sodium chromite [C2/m]; PBEsol+DMFT; largest lasting moment of a d shell in the paramagnet 2.908 μB; largest instantaneous moment of a d shell 3.051 μB
Fe3MnLa2As4 [P-4m2]; PBEsol+DMFT (remark: not the ground state); largest lasting moment of a d shell in the paramagnet 3.613 μB; largest instantaneous moment of a d shell 3.749 μB
Hf2VSeS5 [Cm], under 2 GPa pressure; PBEsol+DMFT; largest lasting moment of a d shell in the paramagnet 1.114 μB; largest instantaneous moment of a d shell 1.965 μB; mass enhancement of the quasiparticles 2.006
FeSrBa2Se6 [I4/m]; PBEsol+DMFT; largest lasting moment of a d shell in the paramagnet 3.913 μB; largest instantaneous moment of a d shell 3.987 μB
Ni3Ge4 [R-3m], same cell size and shape as Ir3Ge4; PBEsol+DMFT; largest lasting moment of a d shell in the paramagnet 0.061 μB; largest instantaneous moment of a d shell 1.007 μB; mass enhancement of the quasiparticles 1.233
Cu3TiHf [P4mm]; PBEsol+DMFT; largest lasting moment of a d shell in the paramagnet 0.355 μB; largest instantaneous moment of a d shell 1.692 μB; mass enhancement of the quasiparticles 1.234
InAu2Fe [Pmmm], under uniaxial strain of -1.5% in the [100] direction; PBEsol+DMFT; largest lasting moment of a d shell in the paramagnet 2.408 μB; largest instantaneous moment of a d shell 2.620 μB
Fe3As2O8 [P-1], -2% biaxial strain in the (001) plane; PBEsol+DMFT; largest lasting moment of a d shell in the paramagnet 3.866 μB; largest instantaneous moment of a d shell 3.884 μB